Relaxed structures from a DFT study of Mg on Al's site next to N on O's site in Al2O3 (R-3c)

They can include metastable forms, forms that only their symmetry keeps from distorting, and reference structures, such as a clean host or a free molecule. Many lattices were held, and may come from another functional. Learned potentials proposed many of the starting structures, and made any amorphous part.

A supercell with the defect (75 Al, 1 Mg, 1 N and 113 O atoms, charge +3, net moment 1 μB), relaxed in HSE06:
190
Lattice="4.7596 10.9917 -4.3321 7.1393 -9.6178 -4.3321 -11.8989 -1.374 -4.3321" pbc="T T T"
Al 0.014 -0.006 -11.123
Al 0.021 -2.77 -10.605
Al -2.376 1.371 -10.581
Al 2.402 1.381 -10.595
O -0.924 -4.138 -9.795
O -3.143 -2.869 -9.777
O 1.659 -2.863 -9.755
O -0.684 -1.227 -9.758
O 1.514 -0.014 -9.78
O 6.244 -0.007 -9.765
O -0.93 4.113 -9.761
O -3.111 -5.386 -9.748
O 4.056 -1.271 -9.745
O -3.285 -0.022 -9.733
O -0.73 1.235 -9.687
O 4.04 1.257 -9.733
O 1.652 2.834 -9.736
O -3.108 2.853 -9.741
O -3.123 5.376 -9.749
Al -2.312 -1.474 -9.025
Al -4.759 -5.491 -8.908
Al -0.011 -5.473 -8.906
Al 2.426 -1.408 -8.907
Al 7.132 -1.391 -8.903
Al -4.764 2.801 -8.917
Al 0.008 2.769 -8.916
Al 4.752 2.757 -8.903
Al -2.417 6.865 -8.907
Al 0.189 0.01 -8.532
Al -4.823 0.098 -8.512
Al -2.385 4.167 -8.462
Al -4.75 -8.234 -8.413
Al -2.378 -4.137 -8.427
Al 2.356 -4.121 -8.413
Al 4.759 0.008 -8.407
Al 9.519 -0.006 -8.371
Al 2.384 4.098 -8.417
Al -4.751 8.246 -8.423
O -1.636 -2.642 -7.748
O -3.844 -9.618 -7.583
O -6.402 -8.371 -7.578
O -1.671 -8.352 -7.574
O -4.029 -6.758 -7.579
O 0.727 -6.754 -7.584
O -6.217 -5.501 -7.587
O -1.462 -5.503 -7.584
O 3.309 -5.505 -7.595
O -4.037 -4.229 -7.586
O 0.71 -4.22 -7.585
O 5.49 -4.223 -7.579
O -6.37 -2.624 -7.574
O 3.112 -2.641 -7.588
O 7.87 -2.633 -7.593
O 0.917 -1.36 -7.6
O 5.686 -1.363 -7.578
O 10.445 -1.368 -7.578
O -6.402 -0.095 -7.59
O 3.109 -0.121 -7.582
O 7.867 -0.109 -7.587
O -4.039 1.498 -7.555
O 0.705 1.46 -7.555
O 5.498 1.489 -7.583
O 10.249 1.485 -7.576
O -6.223 2.747 -7.578
O 3.301 2.739 -7.574
O 8.07 2.746 -7.589
O -1.431 2.817 -7.609
O -4.021 4 -7.57
O 0.737 3.992 -7.57
O 5.483 4.013 -7.584
O -6.405 5.607 -7.597
O -1.653 5.609 -7.579
O 3.105 5.615 -7.585
O -3.835 6.871 -7.583
O -6.409 8.128 -7.598
O -1.649 8.136 -7.577
O -4.025 9.733 -7.579
O -3.815 -1.258 -7.502
O -1.984 -0.093 -7.476
O 0.921 6.833 -7.535
Al -7.143 -6.873 -6.758
Al -0.108 -2.703 -6.785
Al 7.146 1.375 -6.773
Al -2.389 1.635 -6.786
Al -2.386 -6.864 -6.731
Al 2.363 -6.843 -6.735
Al -4.767 -2.83 -6.658
Al 9.519 -2.763 -6.75
Al 4.759 -2.743 -6.734
N -2.925 -0.64 -6.689
Al -7.161 1.368 -6.744
Al 2.401 1.359 -6.727
Al -4.756 5.498 -6.741
Al -0.012 5.471 -6.721
Al 4.76 5.504 -6.745
Al -2.402 9.593 -6.709
Al -4.773 -5.523 -6.268
Al -0.004 -5.471 -6.261
Al -7.143 -1.376 -6.275
Al 2.376 -1.398 -6.252
Al 7.121 -1.38 -6.269
Al -9.521 2.754 -6.254
Al -4.824 2.759 -6.254
Al 0.031 2.755 -6.254
Al 4.756 2.762 -6.263
Al -2.372 6.857 -6.26
Al 7.135 6.878 -6.27
Al 2.362 -9.588 -6.183
Al 4.769 -5.477 -6.231
Al 2.356 6.838 -6.249
O 6.398 -8.16 -5.452
O 4.023 -9.726 -5.423
O 1.653 -8.116 -5.414
O -0.925 -6.866 -5.414
O 3.842 -6.882 -5.439
O -3.13 -5.657 -5.41
O 1.654 -5.608 -5.422
O 6.417 -5.618 -5.4
O -5.545 -4.052 -5.409
O -0.753 -3.996 -5.429
O 4.043 -4.01 -5.415
O -3.411 -2.925 -5.378
O 1.5 -2.771 -5.412
O -8.055 -2.742 -5.417
O 6.217 -2.747 -5.419
O -10.219 -1.477 -5.405
O -5.48 -1.473 -5.42
O -0.567 -1.48 -5.414
O 4.041 -1.483 -5.413
O -7.854 0.115 -5.405
O 1.68 0.119 -5.413
O 6.434 0.127 -5.393
O -1.043 1.334 -5.443
O -10.44 1.363 -5.415
O -5.679 1.352 -5.405
O 3.853 1.382 -5.414
O -7.866 2.636 -5.414
O -3.147 2.558 -5.385
O 1.643 2.62 -5.402
O 6.424 2.671 -5.432
O -5.496 4.235 -5.413
O -0.746 4.205 -5.411
O 4.027 4.24 -5.416
O -3.307 5.489 -5.422
O 1.447 5.472 -5.403
O 6.207 5.513 -5.418
O -0.732 6.741 -5.409
O 4.014 6.778 -5.436
O 1.652 8.358 -5.421
O 6.415 8.365 -5.422
O 3.837 9.645 -5.423
Mg -2.359 -1.46 -4.827
Al 4.766 -8.233 -4.565
Al -2.386 -4.213 -4.587
Al 2.4 -4.128 -4.584
Al -9.509 -0.001 -4.567
Al 0.052 0.005 -4.598
Al 4.762 -0.002 -4.58
Al 2.382 4.115 -4.565
Al -2.382 4.183 -4.551
Al 4.77 8.24 -4.585
Al -5.026 -0.026 -4.441
Al 2.374 -6.863 -4.087
Al -4.785 -2.857 -4.073
Al 0.076 -2.748 -4.127
Al 4.772 -2.743 -4.089
Al -7.202 1.427 -4.08
Al 2.391 1.371 -4.089
Al 0.009 5.494 -4.077
Al 4.747 5.499 -4.095
Al -2.348 1.518 -3.964
O -3.97 -1.261 -3.399
O -1.618 -0.063 -3.432
O 3.111 -5.39 -3.257
O 0.926 -4.121 -3.252
O -1.676 -2.778 -3.324
O -4.04 1.222 -3.303
O 0.681 1.251 -3.268
O 3.105 5.375 -3.258
O 3.123 -2.86 -3.244
O 0.726 -1.237 -3.218
O -6.273 0.019 -3.184
O 3.314 0.001 -3.247
O -1.622 2.915 -3.221
O 3.098 2.851 -3.244
O 0.924 4.118 -3.24
Al 2.4 -1.384 -2.406
Al 0.026 2.761 -2.38
Al -2.38 -1.377 -2.275
Al 0.074 -0.005 -1.892
